With MACE-MPA-0 (machine-learned potential), we obtain for Pt6FeMn (P4/mmm) an average volume per atom of 15.1 Å³ per atom.

With LDA, we obtain for InY4N5 (Immm) a me* of 0.25 m0.

Calculations on Zr3PbO4F6 (Fm-3m) (+1.5% (001) biaxial strain) with PBEsol yield an average volume per atom of 11.7 Å³ per atom.

Calculations on antifluorite dilithium selenide with r2SCAN+D3(BJ) yield a directionally averaged hole effective mass (harmonic mean) of 0.604 m0, a G_Hill of 29.30 GPa, a VRH Young's modulus of 69.50 GPa, an elastic constant C11 of 72.07 GPa and an elastic constant C12 of 19.32 GPa.

Calculations on Ge4S2SeTe (Pm) (-1% biaxial strain in the (001) plane) with HSE06@PBE (remark: doubtful: the step to a band edge, which was taken from another method's bands, may not hold here) yield a calculated band-gap energy of 0.39 eV.

With PBEsol, we obtain for L12 NiFe3 (Pm-3m) an average volume per atom of 10.5 Å³ per atom.

With LDA, we obtain for CaLiP (P-62m) (-1% (0001) biaxial strain) a directionally averaged hole effective mass (harmonic mean) of 0.306 m0.

With r²SCAN, we obtain for GaInAs2 (P3m1) an average volume per atom of 25.6 Å³ per atom.

Calculations on Ta2YLuO8 (C2) with PBE yield a directionally averaged hole effective mass (harmonic mean) of 1.821 m0, a G_Hill of 68.24 GPa and a VRH Young's modulus of 177.8 GPa.

With PBEsol, we obtain for BiVLi2O6 (R3) (lattice fixed to that of Li2NbBiO6) an average nearest-neighbor distance of 1.947 angstrom and a mean V-site bond distance (CN = 6) of 1.922 angstrom.

With PBE+D3, we obtain for CeP (Fm-3m) a calculated band-gap energy of 0.00 eV.

Calculations on Fe7Ge4 (P-6m2) with PBE yield a magnetic moment per atom of 1.18 Bohr magnetons per atom.

Calculations on Co2PBr (P-6m2) with rev-vdW-DF2 yield a N(E) within ~0.4 eV of EF of 0.888 states/eV per atom, a spin polarization around the Fermi energy of -40.42 % and a largest single-site spin moment (m_max) of 1.893 μB.

With PET-OMAD-S (machine-learned potential), we obtain for Ti3Ta2 (P3m1) a G_Hill of 23.89 GPa, a VRH Young's modulus of 67.85 GPa, an elastic constant C11 of 176.3 GPa, an elastic constant C12 of 152.4 GPa, an elastic constant C13 of 94.51 GPa and an elastic constant C33 of 237.6 GPa.

Calculations on Pb4SSe2Te (C2/m) with PBE yield an average volume per atom of 30.7 Å³ per atom.

Calculations on W3GeSi5 (Fmm2) (+4.5% (001) biaxial strain) with PET-MAD-S 1.6 (machine-learned potential) yield an average volume per atom of 14.7 Å³ per atom.

With MACE-MPA-0 (machine-learned potential), we obtain for ZnMg3O4 (Cmmm) (-1% (001) biaxial strain) an energy relative to the unstrained structure of 2.073 meV/atom and a mean in-plane normal stress in the tension-positive convention of -3.448 GPa.

With PBE, we obtain for chromium orthoniobate (CrNbO4) (Imm2) a me* of 1.62 m0.

Calculations on a two-dimensional (2D) nanosheet of GeSSe (biaxial strain ε∥ = +1.5%) with PW91 (remark: doubtful) yield an ionisation energy of 6.29 eV.

Calculations on AuBi4 (P4/nbm) with MACE-MPA-0 (machine-learned potential) yield an average volume per atom of 30.0 Å³ per atom.

With PBE+U, we obtain for Al3VSr2O8 (P2_1) a lattice parameter a of 5.349 angstrom, a b of 8.997 angstrom, a c-axis lattice parameter of 8.576 angstrom and a ∠(a, c) of the conventional cell of 94.20 deg.

With LDA, we obtain for SnTe2 (Fd-3m) (remark: without LO-TO splitting) a highest-frequency Γ mode without LO–TO splitting of 135 cm-1.

With r²SCAN, we obtain for SnHf3 (Fm-3m) (remark: without LO-TO splitting) a highest-frequency Γ mode without LO–TO splitting of 159 cm-1.

With HSE06@PBE, we obtain for GeSiN2O (Cm) (-0.5% uniaxial strain along [100]) a calculated lowest direct band-gap energy E_dir of 4.940 eV.